Q: What does r²SCAN+U give for Bi2InNiO6 [Pc, #7]?
A: The Bi-projected mean phonon frequency is 107 cm⁻¹, the Ni-projected mean phonon frequency is 211 cm⁻¹, the In-projected mean phonon frequency is 170 cm⁻¹ and the O-projected mean phonon frequency is 359 cm⁻¹.

Task: estimate the r²SCAN+rVV10 result for hexagonal Ge2Sb2Te5 [P-3m1].
Answer: average phonon frequency 97 cm⁻¹, Debye characteristic temperature from the first moment of the phonon spectrum 187 K, largest gap in the vibrational density of states (VDOS) 0 cm⁻¹, vibrational energy at 0 K 18.1 meV/atom and gravimetric heat capacity at constant volume (298 K) 0.214 kJ/(kg K)

Task: estimate the DFT (r2SCAN) result for ScO2 (scandium dioxide) [C2/m, #12].
Answer: Sc-projected mean phonon frequency 294 cm⁻¹ and O-projected mean phonon frequency 457 cm⁻¹

Q: What does r²SCAN+rVV10 give for Cs2MnSnTe4 [Fddd, #70]?
A: The Cs-projected mean phonon frequency is 48 cm⁻¹, the Mn-projected mean phonon frequency is 146 cm⁻¹, the Sn-projected mean phonon frequency is 134 cm⁻¹ and the Te-projected mean phonon frequency is 85 cm⁻¹.

Q: What does DFT (r2SCAN) give for Al2SSi [I-42d, #122]?
A: The Al-projected mean phonon frequency is 275 cm⁻¹, the Si-projected mean phonon frequency is 313 cm⁻¹ and the S-projected mean phonon frequency is 245 cm⁻¹.

Q: What does r²SCAN+rVV10 give for RbSmTe2 [R-3m]?
A: The Rb-projected mean phonon frequency is 76 cm⁻¹, the Sm-projected mean phonon frequency is 95 cm⁻¹ and the Te-projected mean phonon frequency is 94 cm⁻¹.

Task: estimate the r²SCAN+rVV10 result for AuBiNa2 [Cmcm, #63].
Answer: Na-projected mean phonon frequency 131 cm⁻¹, Au-projected mean phonon frequency 64 cm⁻¹ and Bi-projected mean phonon frequency 77 cm⁻¹

Q: What does DFT (r2SCAN) give for BFO3Pb2 [P63/m, #176]?
A: The Pb-projected mean phonon frequency is 85 cm⁻¹, the B-projected mean phonon frequency is 875 cm⁻¹, the O-projected mean phonon frequency is 454 cm⁻¹ and the F-projected mean phonon frequency is 168 cm⁻¹.